crystal	symmetry	method	result
Y3SiC	Pm-3m	DFT (r2SCAN)	Poisson's ratio (Hill average) 0.193; longitudinal speed of sound in a polycrystal 6.281 km/s; transverse speed of sound in a polycrystal 3.873 km/s; elastic Debye temperature 453.4 K
alpha-Cr2Zr	-	DFT (PBEsol)	Poisson's ratio (Hill average) 0.371; longitudinal speed of sound in a polycrystal 6.005 km/s; transverse speed of sound in a polycrystal 2.718 km/s; elastic Debye temperature 373.6 K
NaCs3Te	Pm-3m	DFT (PBEsol)	Poisson's ratio (Hill average) 0.293
BaSiF6 (barium hexafluorosilicate)	Fm-3m	DFT (LDA)	Poisson's ratio (Hill average) 0.351
Mo4NbTi	F-43m	hybrid DFT (HSE06)	Poisson's ratio (Hill average) 0.353; longitudinal speed of sound in a polycrystal 6.190 km/s; transverse speed of sound in a polycrystal 2.948 km/s; elastic Debye temperature 386.3 K
KCaCoH6	F-43m	DFT (LDA)	Poisson's ratio (Hill average) 0.282; longitudinal speed of sound in a polycrystal 5.415 km/s; transverse speed of sound in a polycrystal 2.984 km/s; elastic Debye temperature 457.1 K
Co4NiTa	F-43m	EAM (force field)	Poisson's ratio (Hill average) 0.337; longitudinal speed of sound in a polycrystal 4.963 km/s; transverse speed of sound in a polycrystal 2.463 km/s; elastic Debye temperature 357.2 K
Ir4YSr	F-43m	DFT (PBEsol)	Poisson's ratio (Hill average) 0.339; longitudinal speed of sound in a polycrystal 4.429 km/s; transverse speed of sound in a polycrystal 2.187 km/s; elastic Debye temperature 278.8 K
RhZrLiSi	F-43m	DFT (LDA)	Poisson's ratio (Hill average) 0.294; longitudinal speed of sound in a polycrystal 6.326 km/s; transverse speed of sound in a polycrystal 3.419 km/s; elastic Debye temperature 470.5 K
InSr3O	Pm-3m	BEEF-vdW	Poisson's ratio (Hill average) 0.317
Pd7Ca	Fm-3m	DFT (PBEsol)	Poisson's ratio (Hill average) 0.358; longitudinal speed of sound in a polycrystal 4.626 km/s; transverse speed of sound in a polycrystal 2.173 km/s; elastic Debye temperature 293.0 K
AuNiNb6	Pm-3	DFT (PBEsol)	Poisson's ratio (Hill average) 0.317; longitudinal speed of sound in a polycrystal 5.530 km/s; transverse speed of sound in a polycrystal 2.865 km/s; elastic Debye temperature 373.9 K